cotunnite-type ZrO2 in Pnma, (001) surface by r2SCAN => valence band maximum below the vacuum level 7.31 eV
HgI2 in P-3m1, (01-11) surface by r2SCAN+rVV10 => valence band maximum below the vacuum level 6.29 eV
MgZnScAlS5 in P21/m, (001) surface by r2SCAN+rVV10 => valence band maximum below the vacuum level 7.15 eV
Cd3SeS2 in Cmc21, (110) surface by r2SCAN+rVV10 => valence band maximum below the vacuum level 6.28 eV
Li3YMn2Zr2N6 in Pc, (010) surface by r2SCAN => valence band maximum below the vacuum level 2.75 eV
SrSiN2 in Cmce, (010) surface by r2SCAN => valence band maximum below the vacuum level 1.92 eV
Zn2Ti3O8 in P21/c, (110) surface by r2SCAN => valence band maximum below the vacuum level 7.43 eV
BaTeO3 in P21/m, (001) surface by r2SCAN => valence band maximum below the vacuum level 5.34 eV
YCrS3 in Pnma, (121) surface by r2SCAN+rVV10 => valence band maximum below the vacuum level 5.75 eV
MoSeS in P-3m1, (0001) surface by r2SCAN+rVV10 => valence band maximum below the vacuum level 4.86 eV
trigonal Cs3Sb2Br9 in P-3m1, (0001) surface by r2SCAN => valence band maximum below the vacuum level 5.66 eV
CaMnZnP2 in P21/m, (11-1) surface by r2SCAN => valence band maximum below the vacuum level 3.93 eV
Sr2HI2 in P-4m2, (001) surface by r2SCAN+rVV10 => valence band maximum below the vacuum level 3.90 eV
TiP2S6 in Fdd2, (110) surface by r2SCAN => valence band maximum below the vacuum level 6.21 eV
Mg2NbN3 in Cmc21, (100) surface by r2SCAN => valence band maximum below the vacuum level 4.87 eV
Ti2ON2 in C2/m, (001) surface by r2SCAN => valence band maximum below the vacuum level 6.02 eV